{"compound": "Pt5Si", "space_group": "C2/m", "method": "DFT-r2SCAN", "reflectance at 450 nm [%]": 55, "reflectance at 550 nm [%]": 62, "reflectance at 633 nm [%]": 65, "reflectance at 650 nm [%]": 66}
{"compound": "BaAg2AuZn", "space_group": "Imm2", "method": "DFT-r2SCAN", "CIELAB lightness L*": 83, "a*": 4, "b* (CIELAB color)": -1, "chroma in the CIE L*a*b* colour space": 4}
{"compound": "Li2HgNiF6", "space_group": "P21/c", "method": "r2SCAN+U", "cell volume per atom [Å³ per atom]": 11.3}
{"compound": "HfZrMnCo", "space_group": "P4mm", "method": "DFT-r2SCAN", "principal EFG component Vzz at the Hf site [×10²¹ V/m²]": 7.05, "EFG asymmetry parameter η at the Hf site": 0.00, "Hf NQCC (absolute value) [MHz]": 575, "highest zero-field quadrupole resonance frequency of the Hf nuclei [MHz]": 123, "principal EFG component Vzz at the Zr site [×10²¹ V/m²]": -2.61, "EFG asymmetry parameter η at the Zr site": 0.00}
{"compound": "CuZn2AsO6", "space_group": "C2/c", "method": "DFT-r2SCAN", "principal EFG component Vzz at the Cu site [×10²¹ V/m²]": -22.3, "EFG asymmetry parameter η at the Cu site": 0.09, "Cu NQCC (absolute value) [MHz]": 119, "highest zero-field quadrupole resonance frequency of the Cu nuclei [MHz]": 59.5, "principal EFG component Vzz at the Zn site [×10²¹ V/m²]": -3.32, "EFG asymmetry parameter η at the Zn site": 0.45}
{"compound": "Sc4CS", "space_group": "Imma", "method": "DFT-r2SCAN", "ε1 at 633 nm": 1.2, "imaginary dielectric function ε2(633 nm)": 10}
{"compound": "Ba3Sr3Bi2N2", "space_group": "P63/mmc", "method": "r2SCAN+rVV10", "energy spacing of the two uppermost valence bands [eV]": 0.10}
{"compound": "FeZrCl6", "space_group": "C2/c", "method": "r2SCAN+U+rVV10", "in-plane conduction-band effective mass [mₑ]": 7.3, "electron density-of-states effective mass [mₑ]": 13, "CB effective density of states at 300 K [cm^-3]": 1.2e+21, "energy difference from the first conduction band to the next with the same spin [eV]": 0.01, "effective mass of a hole (m*h) [mₑ]": 23, "hole eff. mass (in-plane) [mₑ]": 16}
{"compound": "AlAsTe", "space_group": "P213", "method": "r2SCAN shifted to the HSE06 gap", "direct contribution to the absorption coefficient at 589 nm [per μm]": 4.4, "maximum theoretical PV efficiency for a 0.5-micrometer-thick absorber (direct absorption only) [%]": 8.8}
{"compound": "monoclinic CsSnCl3", "space_group": "P21/c", "method": "r2SCAN+rVV10", "average Bader charge of Cs [e]": 0.88, "average Bader charge of Sn [e]": 1.27, "average Bader charge of Cl [e]": -0.72}
{"compound": "Mg6ZnVO8", "space_group": "P4/mmm", "method": "r2SCAN+U", "average Bader charge of Mg [e]": 1.75, "average Bader charge of Zn [e]": 1.31, "average Bader charge of V [e]": 1.46, "average Bader charge of O [e]": -1.66}
{"compound": "Ti17O24N6", "space_group": "C2", "method": "r2SCAN+U", "cell volume per atom [Å³ per atom]": 11.6}
{"compound": "Hf4C3N", "space_group": "R-3m", "method": "DFT-r2SCAN", "electronic density of states at the Fermi level N(EF) [per eV per atom]": 0.14}
{"compound": "Y2IrSn", "space_group": "P4/mmm", "method": "DFT-r2SCAN", "nearest-neighbour Y–Ir distance [Å]": 2.96, "nearest-neighbour Y–Sn distance [Å]": 3.34}
{"compound": "CsEuW2O8", "space_group": "C2/c", "method": "DFT-r2SCAN", "valence-band separation Ev1 − Ev2 within the VBM spin channel [eV]": 0.04}
{"compound": "LiBaPO4", "space_group": "P31c", "method": "DFT-r2SCAN", "principal EFG component Vzz at the Li site [×10²¹ V/m²]": 0.068, "EFG asymmetry parameter η at the Li site": 0.01, "Li NQCC (absolute value) [MHz]": 0.065, "highest zero-field quadrupole resonance frequency of the Li nuclei [MHz]": 0.033, "principal EFG component Vzz at the Ba site [×10²¹ V/m²]": -13.3, "EFG asymmetry parameter η at the Ba site": 0.01}